Crystal & Symmetry & Case & Functional & Remark & Formation energy [eV] \\
\hline
cubic CsI & Fm-3m, No. 225 & neutral I vacancy defect, 32-atom cell, Cs-rich & MACE-MPA-0 (machine-learned potential) & - & -0.33 \\
monoclinic O$_{5}$Ta$_{2}$ & Cm, No. 8 & neutral O vacancy defect (site 11 of 11), 42-atom cell, Ta-rich & PET-MAD-S 1.6 (machine-learned potential) & - & 0.84 \\
GeSb$_{2}$SeTe$_{3}$ & - & neutral antisite Se on the Sb sublattice (site 1 of 2) in a sheet, 28-atom cell, from the pure elements & DFT-PBE & - & 0.92 \\
trigonal Al$_{6}$CuPt$_{2}$ & P-3m1, No. 164 & neutral antisite Pt on the Al sublattice (next to 6 Al, 3 Cu and 1 Pt), 36-atom cell, from the pure elements & PET-OMat-S (machine-learned potential) & - & -0.09 \\
orthorhombic ordered Pt$_{2}$Ge$_{0.5}$Si$_{0.5}$ & Cmmm, No. 65 & neutral Ge vacancy defect, 24-atom cell, from the pure elements & DFT-PBE & - & 2.00 \\
cubic AgCl$_{6}$Cs$_{2}$In & - & neutral Cs vacancy defect, 30-atom cell, from the pure elements & DFT-PBE & doubtful: it includes the strain energy of another functional's geometry & 4.70 \\
monoclinic Al$_{2}$Pt$_{3}$Zn$_{3}$ & Pm, No. 6 & neutral Zn vacancy defect (next to 3 Al, 6 Pt and 4 Zn), 32-atom cell, from the pure elements & PET-MAD-S 1.6 (machine-learned potential) & - & 0.95 \\
monoclinic Hf$_{2}$Si$_{4}$TiZr & Pm, No. 6 & neutral Si vacancy defect (site 1 of 4), 32-atom cell, from the pure elements & DFT-r2SCAN & doubtful: it includes the strain energy of another functional's geometry & 2.74 \\
rock-salt MgS & - & neutral Mg vacancy defect, 54-atom cell, Mg-rich & DFT-PBE & doubtful & 5.23 \\
orthorhombic AlCuTi$_{2}$ & Pmmm, No. 47 & neutral interstitial N, 32-atom cell, from the pure elements & PET-OMat-S (machine-learned potential) & - & -2.60 \\
orthorhombic Al$_{2}$AsGaP$_{2}$ & Imm2, No. 44 & neutral antisite As on the P sublattice, 30-atom cell, from the pure elements & SCAN & doubtful: it includes the strain energy of another functional's geometry & 0.28 \\
ordered SnSe$_{0.5}$S$_{1.5}$ & - & neutral antisite S on the Sn sublattice (next to 4 S and 2 Se) in a sheet, 36-atom cell, from the pure elements & DFT (LDA) & doubtful: it includes the strain energy of another functional's geometry & 2.06 \\
TlBi2 & P6/mmm & neutral Bi-on-Tl antisite, 36-atom cell, Bi-rich & rSCAN & doubtful: it includes the strain energy of another functional's geometry & 0.83 \\
K2PdCl4 & P4/mmm & neutral K vacancy, 28-atom cell, from the pure elements & optB86b-vdW & doubtful: it includes the strain energy of another functional's geometry & 4.76 \\
ZrWC2 & R-3m & neutral O interstitial, 28-atom cell, from the pure elements & RPBE & doubtful: it includes the strain energy of another functional's geometry & 2.95 \\
InMnO3 & P63/mmc & neutral O vacancy (3-fold site), 30-atom cell, from the pure elements & DFT-PBEsol & not the ground state & 3.89 \\
LiCu3 & I4/mmm & neutral Li-on-Cu antisite (site 1 of 2), 32-atom cell, Li-rich & DFT-r2SCAN & - & 0.01 \\
tetragonal ordered Sn$_{0.2}$Si$_{0.8}$C & I-4, No. 82 & neutral antisite Sn on the C sublattice (next to 4 Si), 40-atom cell, from the pure elements & DFT-PBE & doubtful: it includes the strain energy of another functional's geometry & 7.34 \\
orthorhombic Al$_{6}$Fe & Cmcm, No. 63 & neutral Fe vacancy defect, 28-atom cell, Al-rich & WC & doubtful: it includes the strain energy of another functional's geometry & 1.15 \\
trigonal ordered AlAs$_{0.5}$P$_{0.5}$ & P3m1, No. 156 & neutral Al vacancy defect (next to 3 As and 1 P), 32-atom cell, from the pure elements & PET-OMat-S (machine-learned potential) & - & 3.89 \\
Al2Ni & P-3m1 & neutral H interstitial, 27-atom cell, Ni-rich & DFT-PBEsol & - & 0.15 \\
monoclinic Mo$_{2}$S$_{7}$SeSn$_{2}$ & Pm, No. 6 & neutral antisite Se on the Mo sublattice (next to 6 S), 24-atom cell, from the pure elements & vdW-DF-cx & doubtful: it includes the strain energy of another functional's geometry & 3.94 \\
hexagonal ordered In$_{0.5}$Ga$_{0.5}$Se & P6$_{3}$mc, No. 186 & neutral antisite Ga on the In sublattice, 32-atom cell, from the pure elements & PBE+D3(BJ) & - & -0.23 \\
Ge3Si3N8 & P-6 & neutral Si-on-Ge antisite, 28-atom cell, from the pure elements & PET-OMAD-S (machine-learned potential) & - & -2.43 \\
1T-Se$_{2}$Ti & - & neutral native Ti interstitial, 27-atom cell, Ti-rich & MACE-MPA-0 (machine-learned potential) & doubtful: it includes the strain energy of another functional's geometry & -1.77 \\
tetragonal ordered Ta$_{0.75}$Nb$_{0.25}$C & I4/mmm, No. 139 & neutral Ta vacancy defect (site 2 of 2), 32-atom cell, from the pure elements & LAK & doubtful: it includes the strain energy of another functional's geometry & 3.59 \\
rhombohedral Co$_{3}$IrSi$_{4}$ & R3, No. 146 & neutral Ir vacancy defect, 32-atom cell, from the pure elements & AM05 & doubtful: it includes the strain energy of another functional's geometry & 1.84 \\
sulphotsumoite (Bi$_{3}$STe$_{2}$) & - & neutral antisite S on the Bi sublattice (next to 3 S), 36-atom cell, from the pure elements & optB88-vdW & doubtful: it includes the strain energy of another functional's geometry & 1.54 \\
Sb2STe2 & R3m & neutral Te vacancy (3-fold site), 35-atom cell, from the pure elements & DFT-PBE & doubtful: it includes the strain energy of another functional's geometry & 1.04 \\
BiSb3Te6 & - & neutral Sb-on-Te antisite (site 2 of 6) in a sheet, 20-atom cell, from the pure elements & DFT-PBEsol & - & 0.87 \\
alpha-Ge$_{3}$N$_{4}$ & - & neutral N vacancy defect (site 4 of 4), 28-atom cell, Ge-rich & PBE+D3(BJ) & doubtful: it includes the strain energy of another functional's geometry & 2.62 \\
Mo4SeTe7 & Pm & neutral Te vacancy (site 7 of 7), 24-atom cell, from the pure elements & DFT-r2SCAN & doubtful: it includes the strain energy of another functional's geometry & 2.84 \\